Computed values

Q: What does GGA-PBEsol give for YSc2InN4 (I4/mmm) (remark: doubtful)?
A: The hole mass (harmonic mean over directions) is 0.431 m_e.

Q: What does CHGNet 0.3.0 (machine-learned potential) give for HfMoO8V2 (P2)?
A: The volume is 13 Å³ per atom.

Q: What does DFT-LDA give for CaNi5 (P6/mmm) (remark: doubtful)?
A: The formation energy is -0.1 eV per atom.

Task: estimate the r²SCAN result for As2GaIn6P5 (I4mm) (remark: doubtful: the average over energy may be far from the value at the Fermi level itself, and can even change the other way).
Answer: density of states within about 0.4 eV of the Fermi level 0.408 states/eV per atom